crystal & symmetry & functional & result \\
\hline
AlW$_3$ & Pm$\bar{3}$n, no. 223 & the Boltzmann equation for a metal (on r2SCAN's electron-phonon coupling, with PBEsol's spin-orbit correction) & electron MFP at 300 K (r²SCAN, incl. SOC correction if any) 6.0 nm; resistivity due to electron-phonon scattering at 300 K 23.23 uOhm cm; r2SCAN resistivity of a square wire of width 8 nm at 300 K, including any spin-orbit correction 44.4 uOhm cm; electron transport relaxation time τ$_{tr}$ at 300 K (Drude model, r2SCAN, incl. any SOC correction) 10.0 fs; maximum-to-minimum directional resistivity ratio from r2SCAN with any spin-orbit coupling correction 1.00; r2SCAN electron-phonon resistivity at 300 K in the lowest-resistivity direction, including any SOC correction 23.23 uOhm cm \\
AlC$_2$V$_3$ & P6$_3$/mmc, no. 194 & phonons alone in r2SCAN, at 300 K & electron MFP at 300 K (r²SCAN, incl. SOC correction if any) 6.9 nm; phonon-limited electrical resistivity at 300 K (r2SCAN, including any spin-orbit correction) 23.46 uOhm cm \\
C$_3$TiZr$_2$ & P$\bar{3}$m1, no. 164 & phonons alone in r2SCAN, at 300 K & electron MFP at 300 K (r²SCAN, incl. SOC correction if any) 18.4 nm; phonon-limited electrical resistivity at 300 K (r2SCAN, including any spin-orbit correction) 17.46 uOhm cm \\
Mo$_7$Ta & Immm, no. 71 & the Boltzmann equation for a metal (on r2SCAN's electron-phonon coupling, with PBEsol's spin-orbit correction) & electron MFP at 300 K (r²SCAN, incl. SOC correction if any) 15.1 nm; phonon-limited electrical resistivity at 300 K (r2SCAN, including any spin-orbit correction) 6.47 uOhm cm; r2SCAN resistivity of a square wire of width 8 nm at 300 K, including any spin-orbit correction 15.2 uOhm cm; electron transport relaxation time τ$_{tr}$ at 300 K (Drude model, r2SCAN, incl. any SOC correction) 15.5 fs; maximum-to-minimum directional resistivity ratio from r2SCAN with any spin-orbit coupling correction 1.28; r2SCAN electron-phonon resistivity at 300 K in the lowest-resistivity direction, including any SOC correction 5.90 uOhm cm \\
Sc3In2Te6 & C2/m & the Boltzmann equation for a metal (on r2SCAN's electron-phonon coupling, with PBEsol's spin-orbit correction) & electron MFP at 300 K (r²SCAN, incl. SOC correction if any) 5.6 nm; phonon-limited electrical resistivity at 300 K (r2SCAN, including any spin-orbit correction) 100.00 uOhm cm; r2SCAN resistivity of a square wire of width 8 nm at 300 K, including any spin-orbit correction 130.0 uOhm cm; electron transport relaxation time τ$_{tr}$ at 300 K (Drude model, r2SCAN, incl. any SOC correction) 10.7 fs; maximum-to-minimum directional resistivity ratio from r2SCAN with any spin-orbit coupling correction 1.17; r2SCAN electron-phonon resistivity at 300 K in the lowest-resistivity direction, including any SOC correction 91.06 uOhm cm \\
Heusler AlCu$_2$Hf & Fm$\bar{3}$m, no. 225 & the Boltzmann equation for a metal (on r2SCAN's electron-phonon coupling, with PBEsol's spin-orbit correction) & electron MFP at 300 K (r²SCAN, incl. SOC correction if any) 9.1 nm; phonon-limited electrical resistivity at 300 K (r2SCAN, including any spin-orbit correction) 13.11 uOhm cm; r2SCAN resistivity of a square wire of width 8 nm at 300 K, including any spin-orbit correction 22.8 uOhm cm; electron transport relaxation time τ$_{tr}$ at 300 K (Drude model, r2SCAN, incl. any SOC correction) 11.1 fs; maximum-to-minimum directional resistivity ratio from r2SCAN with any spin-orbit coupling correction 1.00; r2SCAN electron-phonon resistivity at 300 K in the lowest-resistivity direction, including any SOC correction 13.11 uOhm cm \\
B2 RhY & Pm$\bar{3}$m, no. 221 & phonons alone in r2SCAN, at 300 K & electron MFP at 300 K (r²SCAN, incl. SOC correction if any) 28.4 nm; resistivity due to electron-phonon scattering at 300 K 5.92 uOhm cm \\
Ag$_4$CaGa$_2$ & P4$_2$/mnm, no. 136 & phonons alone in r2SCAN, at 300 K & electron MFP at 300 K (r²SCAN, incl. SOC correction if any) 9.5 nm; phonon-limited electrical resistivity at 300 K (r2SCAN, including any spin-orbit correction) 16.33 uOhm cm \\
BCTi$_2$ & Cmcm, no. 63 & phonons alone in r2SCAN, at 300 K & electron MFP at 300 K (r²SCAN, incl. SOC correction if any) 7.5 nm; phonon-limited electrical resistivity at 300 K (r2SCAN, including any spin-orbit correction) 20.93 uOhm cm \\
GeSi$_2$V$_5$ & I4/mcm, no. 140 & phonons alone in r2SCAN, at 300 K & electron MFP at 300 K (r²SCAN, incl. SOC correction if any) 3.8 nm; phonon-limited electrical resistivity at 300 K (r2SCAN, including any spin-orbit correction) 43.85 uOhm cm \\
Cu$_3$IrMg$_2$ & R$\bar{3}$m, no. 166 & the Boltzmann equation for a metal (on r2SCAN's electron-phonon coupling, with PBEsol's spin-orbit correction) & electron MFP at 300 K (r²SCAN, incl. SOC correction if any) 9.2 nm; resistivity due to electron-phonon scattering at 300 K 15.61 uOhm cm; r2SCAN resistivity of a square wire of width 8 nm at 300 K, including any spin-orbit correction 25.9 uOhm cm; electron transport relaxation time τ$_{tr}$ at 300 K (Drude model, r2SCAN, incl. any SOC correction) 17.0 fs; maximum-to-minimum directional resistivity ratio from r2SCAN with any spin-orbit coupling correction 1.65; r2SCAN electron-phonon resistivity at 300 K in the lowest-resistivity direction, including any SOC correction 13.56 uOhm cm \\
C$_2$HfTi & R$\bar{3}$m, no. 166 & the Boltzmann equation for a metal (on r2SCAN's electron-phonon coupling, with PBEsol's spin-orbit correction) & electron MFP at 300 K (r²SCAN, incl. SOC correction if any) 20.5 nm; resistivity due to electron-phonon scattering at 300 K 14.81 uOhm cm; r2SCAN resistivity of a square wire of width 8 nm at 300 K, including any spin-orbit correction 47.1 uOhm cm; electron transport relaxation time τ$_{tr}$ at 300 K (Drude model, r2SCAN, incl. any SOC correction) 25.2 fs; maximum-to-minimum directional resistivity ratio from r2SCAN with any spin-orbit coupling correction 1.06; r2SCAN electron-phonon resistivity at 300 K in the lowest-resistivity direction, including any SOC correction 14.23 uOhm cm \\
S$_2$ScY & R$\bar{3}$m, no. 166 & phonons alone in r2SCAN, at 300 K & electron MFP at 300 K (r²SCAN, incl. SOC correction if any) 3.3 nm; resistivity due to electron-phonon scattering at 300 K 30.61 uOhm cm \\
CuGe$_2$Zr & P4/nmm, no. 129 & phonons alone in r2SCAN, at 300 K & electron MFP at 300 K (r²SCAN, incl. SOC correction if any) 6.7 nm; phonon-limited electrical resistivity at 300 K (r2SCAN, including any spin-orbit correction) 23.84 uOhm cm \\
yttrium tetraboride & P4/mbm, no. 127 & phonons alone in r2SCAN, at 300 K & electron MFP at 300 K (r²SCAN, incl. SOC correction if any) 18.6 nm; phonon-limited electrical resistivity at 300 K (r2SCAN, including any spin-orbit correction) 18.03 uOhm cm \\
TbPdAl & P-62m & phonons alone in r2SCAN, at 300 K & electron MFP at 300 K (r²SCAN, incl. SOC correction if any) 4.3 nm; phonon-limited electrical resistivity at 300 K (r2SCAN, including any spin-orbit correction) 38.59 uOhm cm \\
AsNb$_5$Si$_2$ & I4/mcm, no. 140 & phonons alone in r2SCAN, at 300 K & electron MFP at 300 K (r²SCAN, incl. SOC correction if any) 4.9 nm; phonon-limited electrical resistivity at 300 K (r2SCAN, including any spin-orbit correction) 26.88 uOhm cm \\
HfCuCd2 & I4/mmm & the Boltzmann equation for a metal (on r2SCAN's electron-phonon coupling, with PBEsol's spin-orbit correction) & electron MFP at 300 K (r²SCAN, incl. SOC correction if any) 8.2 nm; resistivity due to electron-phonon scattering at 300 K 20.75 uOhm cm; r2SCAN resistivity of a square wire of width 8 nm at 300 K, including any spin-orbit correction 36.5 uOhm cm; electron transport relaxation time τ$_{tr}$ at 300 K (Drude model, r2SCAN, incl. any SOC correction) 12.7 fs; maximum-to-minimum directional resistivity ratio from r2SCAN with any spin-orbit coupling correction 1.03; r2SCAN electron-phonon resistivity at 300 K in the lowest-resistivity direction, including any SOC correction 20.55 uOhm cm \\
Hf2GeC & P63/mmc & the Boltzmann equation for a metal (on r2SCAN's electron-phonon coupling, with PBEsol's spin-orbit correction) & electron MFP at 300 K (r²SCAN, incl. SOC correction if any) 5.3 nm; phonon-limited electrical resistivity at 300 K (r2SCAN, including any spin-orbit correction) 29.62 uOhm cm; r2SCAN resistivity of a square wire of width 8 nm at 300 K, including any spin-orbit correction 39.7 uOhm cm; electron transport relaxation time τ$_{tr}$ at 300 K (Drude model, r2SCAN, incl. any SOC correction) 7.2 fs; maximum-to-minimum directional resistivity ratio from r2SCAN with any spin-orbit coupling correction 1.39; r2SCAN electron-phonon resistivity at 300 K in the lowest-resistivity direction, including any SOC correction 26.85 uOhm cm \\
HfN$_4$Sc$_4$ & I4/m, no. 87 & the Boltzmann equation for a metal (on r2SCAN's electron-phonon coupling, with PBEsol's spin-orbit correction) & electron MFP at 300 K (r²SCAN, incl. SOC correction if any) 9.1 nm; phonon-limited electrical resistivity at 300 K (r2SCAN, including any spin-orbit correction) 25.47 uOhm cm; r2SCAN resistivity of a square wire of width 8 nm at 300 K, including any spin-orbit correction 46.7 uOhm cm; electron transport relaxation time τ$_{tr}$ at 300 K (Drude model, r2SCAN, incl. any SOC correction) 16.9 fs; maximum-to-minimum directional resistivity ratio from r2SCAN with any spin-orbit coupling correction 1.58; r2SCAN electron-phonon resistivity at 300 K in the lowest-resistivity direction, including any SOC correction 22.34 uOhm cm \\
As$_5$Sc$_6$Se & C2/m, no. 12 & phonons alone in r2SCAN, at 300 K & electron MFP at 300 K (r²SCAN, incl. SOC correction if any) 18.8 nm; phonon-limited electrical resistivity at 300 K (r2SCAN, including any spin-orbit correction) 16.17 uOhm cm \\
Co2Ga2Ge & P-3m1 & phonons alone in r2SCAN, at 300 K & electron MFP at 300 K (r²SCAN, incl. SOC correction if any) 8.6 nm; phonon-limited electrical resistivity at 300 K (r2SCAN, including any spin-orbit correction) 12.83 uOhm cm \\
Au$_2$Mg$_3$Sc & Pmc2$_1$, no. 26 & the Boltzmann equation for a metal (on r2SCAN's electron-phonon coupling, with PBEsol's spin-orbit correction) & electron MFP at 300 K (r²SCAN, incl. SOC correction if any) 5.2 nm; phonon-limited electrical resistivity at 300 K (r2SCAN, including any spin-orbit correction) 38.32 uOhm cm; r2SCAN resistivity of a square wire of width 8 nm at 300 K, including any spin-orbit correction 35.7 uOhm cm; electron transport relaxation time τ$_{tr}$ at 300 K (Drude model, r2SCAN, incl. any SOC correction) 10.2 fs; ratio of the resistivity along the least conductive direction to that along the most conductive 2.38; electrical resistivity due to phonon scattering at 300 K along the least resistive direction 26.01 uOhm cm \\
MgOZr$_3$ & Cmcm, no. 63 & phonons alone in r2SCAN, at 300 K & electron MFP at 300 K (r²SCAN, incl. SOC correction if any) 3.9 nm; resistivity due to electron-phonon scattering at 300 K 53.20 uOhm cm \\